DFT results

[r2SCAN+rVV10] H/Ge(110) at a coverage of one H on every top-layer Ge atom, etch step F2(g) → F (on a further Ge) + F (on a further H), with the surface's Ge-Ge and Ge-H parted, which frees HF, with the surface's Ge-Ge formed (the first reaction of F2 near the Ge-Ge back bond of (*Ge)(*GeH)GeF2; once the site has reacted with 1 HF), supercell cross-section 1.36 nm² (remark: its k-points omit Γ, so the gap may be too wide): highest occupied level of the slab (before the step, relative to vacuum) = -5.24 eV, lowest unoccupied level of the slab (before the step, relative to vacuum) = -3.19 eV
[r2SCAN+rVV10] Al2O3(1-102) (α phase, clean surface), etch step CH3Cl(g) → CH3 (on 1 O) + Cl (on 1 Al) (CH3Cl breaking its C-Cl bond), supercell cross-section 1.22 nm²: highest occupied level of the slab (before the step, relative to vacuum) = -6.57 eV, lowest unoccupied level of the slab (before the step, relative to vacuum) = -1.81 eV, change in the cell's outward dipole (at the transition state, from the surface before the step) = -0.02 e Å
[r2SCAN+rVV10] amorphous Si3N4 with surface concentrations [F] = 4.3 nm⁻² and [NH] = 4.3 nm⁻², etch step H(g) → H (on the site's neighbour N), with none of the surface's bonds parted (the first reaction of H• near the Si-N back bond (to *NH) of (*N)2(*NH)SiF), near the site: one N that starts bonded to H at 1.01, Si at 1.69 and Si at 1.71 Å, 1.16 nm² cell (remark: one patch of a glass that a learned potential made; one site of one small amorphous model; the surface is metastable, as it has a lower form): highest occupied level of the slab (before the step, relative to vacuum) = -6.24 eV, lowest unoccupied level of the slab (before the step, relative to vacuum) = -2.20 eV, change in the cell's outward dipole (at the transition state, from the surface before the step) = -0.15 e Å, Hirshfeld charge of the reacting N atom (at the transition state) = -0.23 e
[r2SCAN+rVV10] α-cristobalite SiO2(101) with 4.9 single silanols per nm², reaction O-H* + O-AlMe(OiPr)* → (O)2Al(OiPr)* + CH4 (later ligand exchange; following O-H* + AlMe2(OiPr) → O-AlMe(OiPr)* + CH4; the grafted Al is bonded to one O and one OH of the surface), 1.63 nm² cell: highest occupied level of the slab (after the step, with any gaseous product gone, relative to vacuum) = -7.15 eV, lowest unoccupied level of the slab (after the step, with any gaseous product gone, relative to vacuum) = -1.36 eV, change in the cell's outward dipole (after the step, with any gaseous product gone, from the surface before the step) = 0.02 e Å
[r2SCAN+rVV10] Si0.5Ge0.5(100) p(2×2), clean, with buckled (asymmetric) dimers, etch step CHF3(g) → CHF2 (on 1 Ge) + F (on 1 Si) (CHF3 breaking its C-F bond), supercell cross-section 1.22 nm² (remark: its k-points omit Γ, so the gap may be too wide; one random arrangement of the alloy): highest occupied level of the slab (before the step, relative to vacuum) = -5.29 eV, lowest unoccupied level of the slab (before the step, relative to vacuum) = -4.72 eV